ordered Sr<sub>1.75</sub>Ca<sub>0.25</sub>As (C2/m)
functional: PET-OMat-S (machine-learned potential)
V/N: 32.8 Å³ per atom

Pb<sub>3</sub>Si<sub>2</sub> (R-3m)
functional: optB88-vdW
V/N: 33.6 Å³ per atom

MoCl<sub>6</sub> (P-31m), at a pressure of 1.5 GPa
functional: LDA
V/N: 20.7 Å³ per atom

CsKNa3H5 (Cm)
functional: PBEsol
V/N: 19.5 Å³ per atom